r²SCAN+D3(BJ) predicts that the (11-20) surface of BaAgBi [P63/mmc] (9.8 Å film) has an ionization energy of 3.59 eV.